Relaxed structures from a DFT study of the aqueous cleavage of the Si-F bond of Si(SiH3)3-F (a cluster model of silicon after a halogen's etch) by acid hydrolysis with H3O⁺; 6 further explicit waters

They can include metastable forms and fragments. Learned potentials proposed many of the starting structures.

The reactants' complex (1 F, 24 H, 7 O and 4 Si atoms, charge +1, singlet), relaxed in B3LYP-D4 in a continuum of water:
36
pbc="F F F"
Si 1.514 2.354 2.195
Si 0.984 2.936 -0.022
Si -1.316 2.797 -0.515
Si 2.358 1.934 -1.651
F 1.33 4.568 -0.127
O -1.605 -0.884 1.516
O 0.035 -3.082 1.289
O 0.461 0.237 0.13
O 0.038 -3.36 -1.409
O 2.32 -1.575 0.872
O -3.108 -0.802 -0.841
O -0.675 -0.958 -1.835
H 2.638 1.384 2.241
H 0.342 1.752 2.882
H 1.921 3.569 2.953
H -1.867 4.166 -0.708
H -2.063 2.144 0.59
H -1.551 2.021 -1.76
H 1.542 1.304 -2.72
H 3.229 2.965 -2.278
H 3.231 0.893 -1.049
H -2.278 -0.852 0.8
H -3.596 0.012 -1.049
H -2.044 -0.56 2.317
H -0.12 -3.788 1.935
H -0.622 -2.371 1.485
H -0.247 -0.027 0.768
H -0.158 -0.439 -1.109
H -0.605 -4.016 -1.722
H 0.005 -3.399 -0.418
H 2.816 -1.945 0.126
H 1.225 -0.355 0.367
H -3.716 -1.53 -1.051
H 1.621 -2.241 1.071
H -1.641 -0.9 -1.553
H -0.398 -1.953 -1.72

The products' complex (1 F, 24 H, 7 O and 4 Si atoms, charge +1, singlet), relaxed in B3LYP-D4 in a continuum of water:
36
pbc="F F F"
Si 3.396 0.226 -1.941
Si 1.164 -0.496 -1.764
Si 0.968 -2.791 -2.216
Si -0.25 0.776 -3.152
F -3.175 2.42 1.821
O -1.007 -0.877 3.108
O -1.701 -1.131 0.631
O -1.093 1.84 2.816
O -3.423 0.573 -0.111
O 0.8 2.16 0.845
O 0.632 -0.301 -0.164
O 1.477 -1.482 2.265
H 3.508 1.657 -1.55
H 3.853 0.076 -3.347
H 4.28 -0.578 -1.056
H 1.427 -3.054 -3.604
H 1.805 -3.577 -1.271
H -0.446 -3.23 -2.082
H -1.669 0.4 -2.907
H 0.073 0.543 -4.585
H -0.094 2.225 -2.855
H -0.07 -1.179 2.958
H 0.575 2.847 0.196
H -1.363 -1.393 3.847
H -2.413 -0.432 0.333
H -1.587 -1.08 1.64
H -1.078 0.869 3.006
H -0.386 1.989 2.141
H -3.382 1.318 0.535
H -3.155 0.949 -0.965
H 1.696 2.381 1.149
H 0.698 0.623 0.211
H -0.807 -0.826 0.263
H -2.252 2.162 2.268
H 1.693 -2.424 2.189
H 1.303 -1.183 1.347

The products' complex (1 F, 24 H, 7 O and 4 Si atoms, charge +1, singlet), relaxed in B3LYP-D4 in a continuum of water:
36
pbc="F F F"
Si 0.482 2.067 1.413
Si 0.987 0.758 -0.472
Si 2.939 1.429 -1.595
Si 0.751 -1.58 -0.344
F 2.882 0.105 1.204
O -0.295 -1.215 3.674
O -0.305 1.253 -1.598
O -2.825 -0.832 -3.116
O -2.623 0.649 -0.72
O -0.428 0.16 -3.83
O 2.326 -0.901 3.293
O -2.223 -0.758 1.605
H -0.795 2.791 1.174
H 1.56 3.067 1.619
H 0.345 1.248 2.638
H 3.847 0.271 -1.791
H 2.58 1.984 -2.927
H 3.649 2.477 -0.82
H -0.48 -1.982 -1.076
H 0.656 -2.068 1.05
H 1.916 -2.23 -0.998
H -0.507 -2.115 3.966
H 1.338 -1.035 3.397
H -0.896 -1.046 2.916
H -1.26 1.1 -1.243
H -0.302 0.849 -2.58
H -2.824 -1.783 -2.927
H -2.435 -1.674 1.358
H -2.512 0.157 0.135
H -3.244 1.373 -0.539
H -1.321 -0.268 -3.706
H -2.861 -0.396 -2.236
H 2.724 -1.784 3.355
H -0.523 0.773 -4.577
H -2.956 -0.492 2.185
H 2.634 -0.35 2.117

An intermediate (1 F, 24 H, 7 O and 4 Si atoms, charge +1, singlet), relaxed in B3LYP-D4 in a continuum of water:
36
pbc="F F F"
Si 0.6 1.692 0.84
Si 1.221 0.21 -0.872
Si 2.471 1.166 -2.619
Si 0.127 -1.823 -1.322
F 2.584 -0.542 -0.085
O -0.333 -1.354 3.062
O -0.598 1.245 -1.878
O -2.279 -1.3 1.417
O -0.392 0.813 4.473
O -2.891 0.609 -0.486
O 2.047 -1.859 2.248
O -0.583 0.315 -4.427
H -0.825 1.547 1.229
H 0.809 3.09 0.376
H 1.437 1.483 2.051
H 2.925 0.111 -3.565
H 1.729 2.197 -3.387
H 3.688 1.801 -2.041
H -1.3 -1.68 -1.702
H 0.219 -2.723 -0.142
H 0.838 -2.494 -2.446
H -1.052 -1.299 2.33
H 2.679 -1.589 2.932
H -0.335 -0.493 3.607
H -1.455 1.02 -1.444
H -0.684 0.957 -2.821
H -2.456 -0.606 0.736
H -1.398 -0.125 -4.714
H -0.395 0.626 5.426
H 0.39 1.371 4.328
H -3.245 1.405 -0.056
H -2.433 -2.149 0.975
H 0.605 -1.518 2.682
H -3.616 0.283 -1.044
H -0.426 1.002 -5.094
H 2.326 -1.388 1.434
